DFT results

- O2 on O-terminated TiN(111), with 1 ML O in the next-layer N sites and 1/3 of the O atoms capped by H, adsorbed without dissociation, 1.08/nm²: RPBE (remark: an idealized termination; at best metastable, as a reacted form is lower in r2SCAN+rVV10; a bond of the surface opens) shortest O_ads–Ti_surf bond distance 1.83 Å